Calculated properties

Calculations on Zr₃TiSb₄ (No. 146) with DFT-r2SCAN yield an imaginary dielectric function ε_2 (interband only) at 0.5 eV of 25, an imaginary dielectric function ε_2 (interband only) at 0.75 eV of 18, an imaginary dielectric function ε_2 (interband only) at 1 eV of 20, an imaginary dielectric function ε_2 (interband only) at 1.25 eV of 21, an imaginary dielectric function ε_2 (interband only) at 1.5 eV of 20 and an imaginary dielectric function ε_2 (interband only) at 2 eV of 18.
With DFT-r2SCAN, we obtain for Hf4In2CP (P-3m1) an imaginary dielectric function ε_2 (interband only) at 3 eV of 14 and an imaginary dielectric function ε_2 (interband only) at 5 eV of 9.0.
With DFT-r2SCAN, we obtain for LuZn₁₂ (No. 139) an imaginary dielectric function ε_2 (interband only) at 0.5 eV of 63, an imaginary dielectric function ε_2 (interband only) at 0.75 eV of 56, an imaginary dielectric function ε_2 (interband only) at 1 eV of 52, an imaginary dielectric function ε_2 (interband only) at 1.25 eV of 34, an imaginary dielectric function ε_2 (interband only) at 1.5 eV of 31 and an imaginary dielectric function ε_2 (interband only) at 2 eV of 35.
With DFT-r2SCAN, we obtain for YScPt₆ (No. 123) an imaginary dielectric function ε_2 (interband only) at 0.5 eV of 18, an imaginary dielectric function ε_2 (interband only) at 0.75 eV of 19, an imaginary dielectric function ε_2 (interband only) at 1 eV of 21, an imaginary dielectric function ε_2 (interband only) at 1.25 eV of 23, an imaginary dielectric function ε_2 (interband only) at 1.5 eV of 16 and an imaginary dielectric function ε_2 (interband only) at 2 eV of 26.
Calculations on MoPd₅Pt₂ (No. 55) with DFT-r2SCAN yield an imaginary dielectric function ε_2 (interband only) at 3 eV of 16 and an imaginary dielectric function ε_2 (interband only) at 5 eV of 5.0.
Calculations on PtAu₂Zn₃ (No. 15) with DFT-r2SCAN yield an imaginary dielectric function ε_2 (interband only) at 3 eV of 12 and an imaginary dielectric function ε_2 (interband only) at 5 eV of 5.7.
With DFT-r2SCAN, we obtain for Rh3Zn2Sn (P-3m1) an imaginary dielectric function ε_2 (interband only) at 3 eV of 12 and an imaginary dielectric function ε_2 (interband only) at 5 eV of 4.7.
With DFT-r2SCAN, we obtain for Sc₂MgRh₄Ga (No. 166) an imaginary dielectric function ε_2 (interband only) at 0.5 eV of 63, an imaginary dielectric function ε_2 (interband only) at 0.75 eV of 37, an imaginary dielectric function ε_2 (interband only) at 1 eV of 38, an imaginary dielectric function ε_2 (interband only) at 1.25 eV of 40, an imaginary dielectric function ε_2 (interband only) at 1.5 eV of 22 and an imaginary dielectric function ε_2 (interband only) at 2 eV of 14.
Calculations on CaAgAu₃ (No. 63) with DFT-r2SCAN yield an imaginary dielectric function ε_2 (interband only) at 0.5 eV of 54, an imaginary dielectric function ε_2 (interband only) at 0.75 eV of 57, an imaginary dielectric function ε_2 (interband only) at 1 eV of 48, an imaginary dielectric function ε_2 (interband only) at 1.25 eV of 28, an imaginary dielectric function ε_2 (interband only) at 1.5 eV of 20 and an imaginary dielectric function ε_2 (interband only) at 2 eV of 11.
Calculations on Ca₂NiRh₃Sn₄ (No. 115) with DFT-r2SCAN yield an imaginary dielectric function ε_2 (interband only) at 3 eV of 6.7 and an imaginary dielectric function ε_2 (interband only) at 5 eV of 6.3.
With DFT-r2SCAN, we obtain for Ba3CaPd8 (R3m) an imaginary dielectric function ε_2 (interband only) at 0.5 eV of 23, an imaginary dielectric function ε_2 (interband only) at 0.75 eV of 20, an imaginary dielectric function ε_2 (interband only) at 1 eV of 17, an imaginary dielectric function ε_2 (interband only) at 1.25 eV of 21, an imaginary dielectric function ε_2 (interband only) at 1.5 eV of 25 and an imaginary dielectric function ε_2 (interband only) at 2 eV of 22.
Calculations on SrZn₂Al₅ (No. 71) with DFT-r2SCAN yield an imaginary dielectric function ε_2 (interband only) at 3 eV of 19 and an imaginary dielectric function ε_2 (interband only) at 5 eV of 3.0.
With DFT-r2SCAN, we obtain for Sc₃Hf₃TiN₈ (No. 166) an imaginary dielectric function ε_2 (interband only) at 0.5 eV of 0.99, an imaginary dielectric function ε_2 (interband only) at 0.75 eV of 0.28, an imaginary dielectric function ε_2 (interband only) at 1 eV of 0.18, an imaginary dielectric function ε_2 (interband only) at 1.25 eV of 1.8, an imaginary dielectric function ε_2 (interband only) at 1.5 eV of 0.89 and an imaginary dielectric function ε_2 (interband only) at 2 eV of 0.52.
Calculations on Y₄Pt₂Zn₅ (No. 10) with DFT-r2SCAN yield an imaginary dielectric function ε_2 (interband only) at 3 eV of 8.7 and an imaginary dielectric function ε_2 (interband only) at 5 eV of 6.7.
With DFT-r2SCAN, we obtain for ScSnH (P-6m2) an imaginary dielectric function ε_2 (interband only) at 3 eV of 19 and an imaginary dielectric function ε_2 (interband only) at 5 eV of 9.8.
With DFT-r2SCAN, we obtain for Nb3B2As (P63/mmc) an imaginary dielectric function ε_2 (interband only) at 0.5 eV of 52, an imaginary dielectric function ε_2 (interband only) at 0.75 eV of 49, an imaginary dielectric function ε_2 (interband only) at 1 eV of 38, an imaginary dielectric function ε_2 (interband only) at 1.25 eV of 28, an imaginary dielectric function ε_2 (interband only) at 1.5 eV of 22 and an imaginary dielectric function ε_2 (interband only) at 2 eV of 20.